| Formula | Case | Functional | Remark | Result |
|---|---|---|---|---|
| bare monoclinic HfO2(-111) | ordered monolayer of the amine C12H27N (R-NH2 → RNH2*, R = dodecyl) | optB88-vdW on rev-vdW-DF2 geometries | not checked against measurements; a small difference, which magnifies errors | energy change per molecule added on taking the packing density from 2.29 to 4.58 per nm² (negative if energy is released) -2.0 eV |
| gas-phase ion-pair formation e⁻ + TeH(NMe2) → Te(NMe2)⁺ + H⁻ + e⁻ | - | B2GP-PLYP-D3(BJ)//ωB97X-D3(BJ) | not checked against measurements | thermochemical threshold Eth(0 K) 9.31 eV |
| Ni(cyclo[CCHCHCHCH])(NO) adsorbed on Ni/Si-terminated NiSi(111) | - | rev-vdW-DF2 | this method missed its lab check; some starts fell apart, so it may be short-lived | formation energy relative to Ni(s), CH4(g), NH3(g), H2O(g) and H2(g) 6.94 eV |
| gaseous HNSi | name: iminosilylene | B2GP-PLYP-D3(BJ)//ωB97X-D3(BJ) | not checked against measurements; more diffuse functions might bind the anion more; the ion is at best metastable | VDE (anion) 0.16 eV |